We ran HSE06 on the Fᵢ–Nb(Zr) pair in monoclinic zirconium dioxide (space group P2₁/c, monoclinic) (charge +1, spin 1/2, about C1 symmetry, nucleus: Zr with 7 O at 2.05 to 2.28 Å, 3.03 Å from the atom with the most spin) (remark: a lower, rearranged state exists; the isotropic part is numerically unsure by about 3 MHz; the isotropic part lacks core polarization) and found that its smallest-magnitude principal value of the ⁹¹Zr hyperfine tensor is 4.22 MHz, its intermediate-magnitude principal value of the ⁹¹Zr hyperfine tensor is 4.46 MHz and its ⁹¹Zr hyperfine interaction tensor eigenvalue of greatest magnitude is 4.91 MHz.
We ran G0W0@ωB97X-D3(BJ)//ωB97X-D3(BJ) on gaseous CFCl2I (name: dichlorofluoroiodomethane) (remark: not checked against measurements) and found that its vertical ionization energy from occupied level 9 (counted from the HOMO, degenerate levels as one) is 21.2 eV, its vertical ionization energy from occupied level 10 (counted from the HOMO, degenerate levels as one) is 23.0 eV, its vertical ionization energy from occupied level 11 (counted from the HOMO, degenerate levels as one) is 26.1 eV, its vertical ionization energy from occupied level 12 (counted from the HOMO, degenerate levels as one) is 28.3 eV and its vertical ionization energy from occupied level 13 (counted from the HOMO, degenerate levels as one) is 39.2 eV.